Simulation summary

When a hafnium substitutional on aluminum next to an oxygen substitutional on nitrogen in wurtzite AlN (charge -1, spin 1/2, about Cs symmetry, nucleus: Al with 4 N at 1.88 to 1.89 Å, 5.32 Å from the atom with the most spin, mean of 2 alike) is calculated with r²SCAN on HSE06 geometries (remark: the isotropic part lacks core polarization), the isotropic ²⁷Al HFCC is 21.7 MHz and the ²⁷Al anisotropic hyperfine constant b (A∥ = a + 2b) is 1.36 MHz.